First-principles data

Formula; Space group; Case; Method; Remark; Result
ordered Hf₀.₇₅Zr₀.₂₅; P-6m2; -; PET-OMat-S (machine-learned potential); without LO-TO splitting; ω_max(Γ) 127 cm⁻¹
CdHg₅Te₆; P31m; -; r2SCAN meta-GGA; -; "density 7.329 g/cc; average nearest-neighbour interatomic distance 2.844 Å; cell parameter a 8.035 Å; unit-cell edge length c 7.621 Å; average distance from Cd to its 4 nearest neighbors 2.842 Å; average distance from Hg to its 4 nearest neighbors 2.848 Å"
molybdenum monophosphide (MoP); P-6m2; under biaxial strain of +3% in the (11-20) plane, other dimensions fixed; HSE03; -; wavenumber of the lowest-lying optical phonon at the Brillouin zone centre (negative if imaginary) 364.8 cm⁻¹
AuCu₂Zn; I-4m2; -; MACE-MPA-0 (machine-learned potential); -; formation energy from the elements -0.12 eV atom⁻¹